First-principles data

| crystal | theory | remark | result |
|---|---|---|---|
| Pd(110)/TiNb₃O₆(101̄1) junction | r2SCAN+rVV10 | - | shortest distance across 2.11 Å; interface dipole 0.402 eV |
| F-43m CdTe(111)B on R-3c RhF3(0001) | r2SCAN+rVV10 with HSE06 band edges | - | valence offset (film less substrate) 1.19 eV; conduction offset (film less substrate) -0.721 eV |
| NaH(100)/BaS₃(100) junction, coincidence cell 2 | r2SCAN+rVV10 | - | work of separation 0.284 J/m²; shortest distance across 2.73 Å; interface dipole -1.13 eV |
| TiGe₂(010)/Ta(110) junction | r2SCAN+rVV10 | - | work of separation 3.59 J/m²; shortest distance across 2.54 Å; contact potential -0.230 eV |
| Mg(0001)/hexagonal Co(101̄0) junction, coincidence cell 4 | r2SCAN+rVV10 | - | work of separation 2.58 J/m²; shortest distance across 2.50 Å; contact potential -1.02 eV |
| Ti₃InN(110)/TiSi₂(001) (Fddd) junction | r2SCAN+rVV10 | - | work of separation 4.19 J/m²; shortest distance across 2.40 Å; contact potential -0.166 eV |
| MgMo/a-ZrO₂ | r2SCAN | a learned potential made the glass | work function of the parted electrode 3.50 eV; unrelaxed work of separation 2.05 J/m² |
| Ge(100) covered by RbAu(110), coincidence cell 3 | r2SCAN+rVV10 with HSE06 band edges | - | valence offset (film less substrate) -0.217 eV; conduction offset (film less substrate) -0.708 eV |